{"compound": "hydroxylated α-Al2O3(0001) surface with 15.3 bridging OH groups per nm²", "system": "surface Al atom (bonded to 5 O, and to N of the adsorbate; 1.2 Å below the adsorbate-free surface's top heavy atom) beside the adsorbed product of the step OH* + aniline → NHPh* + H2O, surface coverage 0.73 nm⁻²", "method": "HSE06 ΔSCF on r²SCAN+rVV10 geometries", "remark": "its calibration, in a metal, may not carry over; the product may have lower forms", "Al 2p3/2 core ionization energy (relative to the vacuum level of the surface with no adsorbate, calibrated using one experimental peak) [eV]": 77.62}